formula & symmetry & functional & G [GPa] & Young's modulus E [GPa] \\
\hline
ZrNbSe2 & P-6m2 & DFT (r2SCAN) & 80 & 202 \\
diphosphorus trisulfide & No. 34 & r2SCAN+rVV10 & 11 & 29 \\
SrZn2F6 & No. 162 & DFT (r2SCAN) & 26 & 71 \\
NdCuO3 & No. 167 & r2SCAN+U & 89 & 229 \\
Y2Cu3O6 & No. 12 & r2SCAN+U & 51 & 136 \\
LuBiCl6 & No. 38 & DFT (r2SCAN) & 11 & 28 \\
NaInSnP2 & R3m & r2SCAN+rVV10 & 27 & 66 \\
Ni3Be4Si2 & No. 160 & DFT-PBEsol & 66 & 175 \\
LaZn2Al2 & I4/mmm & DFT (r2SCAN) & 55 & 135 \\
NaCaBr3Cl2 & No. 62 & DFT (r2SCAN) & 5 & 14 \\
Sn2SbAs & No. 166 & DFT (r2SCAN) & 36 & 92 \\
Ba4ZrN4 & P-1 & DFT (r2SCAN) & 20 & 54 \\
MnFeB4 & No. 26 & DFT (r2SCAN) & 223 & 540 \\
La4Tl3 & No. 139 & DFT (r2SCAN) & 16 & 44 \\
MnFeSi4 & Cmce & DFT (r2SCAN) & 128 & 309 \\
SrYNiH5 & No. 11 & DFT (r2SCAN) & 39 & 97 \\
NaPbPt6O8 & No. 200 & DFT-PBEsol & 62 & 168 \\
spinel manganese gallate & - & r2SCAN+U & 70 & 185 \\
InSi2P & No. 25 & r2SCAN+rVV10 & 48 & 119 \\
In2P12N21 & No. 12 & DFT (r2SCAN) & 46 & 116 \\
Cs3Mg3TaW3O16 & No. 161 & r2SCAN+U & 14 & 34 \\
Ag2HgO2 & No. 14 & r2SCAN+rVV10 & 12 & 34 \\
BiNb3S6 & No. 182 & DFT (r2SCAN) & 50 & 125 \\
KAl3SnP4 & No. 156 & r2SCAN+rVV10 & 38 & 95 \\